ordered Mg0.25Cd0.75Te in Pmm2 by DFT (r2SCAN) -> energy relative to the I-42m order -0.196 meV/atom
hafnium titanium platinum antimonide HfTi2Pt4Sb4 in Ama2 by DFT (r2SCAN) -> energy relative to the I-42m order -2.151 meV/atom
copper gallium aluminum selenide Cu2GaAlSe4 in Ama2 by hybrid DFT (HSE06) (remark: doubtful: it includes the strain energy of another functional's geometry) -> energy relative to the I-42m order 38.34 meV/atom
BaLi2GeS4 in P-421m by DFT (LDA) (remark: doubtful: it includes the strain energy of another functional's geometry) -> energy relative to the I-42m order 364.1 meV/atom
BeCu2SiS4 in Aem2 by DFT-PBEsol -> energy relative to the I-42m order -18.12 meV/atom
silver zinc tin sulfide in Aem2 by hybrid DFT (HSE06) (remark: doubtful: it includes the strain energy of another functional's geometry) -> energy relative to the I-42m order -3.617 meV/atom
rubidium cadmium lead telluride Rb2CdPbTe4 in P42/mcm by DFT (r2SCAN) -> energy relative to the I-42m order 46.56 meV/atom
HfZr2Pt4Bi4 intermetallic in Ama2 by DFT-PBEsol -> energy relative to the I-42m order 4.346 meV/atom
magnesium gold indium sulfide Mg2AuInS4 in Amm2 by DFT (r2SCAN) (remark: doubtful: it includes the strain energy of another functional's geometry) -> energy relative to the I-42m order 55.36 meV/atom
Cu2CdGeTe4 in C2 by PBEsol0 (remark: doubtful: it includes the strain energy of another functional's geometry) -> energy relative to the I-42m order 18.23 meV/atom
ordered Hg0.75Zn0.25Te in Pmm2 by hybrid DFT (HSE06) (remark: doubtful: it includes the strain energy of another functional's geometry) -> energy relative to the I-42m order 2.355 meV/atom
copper gallium aluminum sulfide Cu2GaAlS4 in Ama2 by DFT (r2SCAN) -> energy relative to the I-42m order 43.93 meV/atom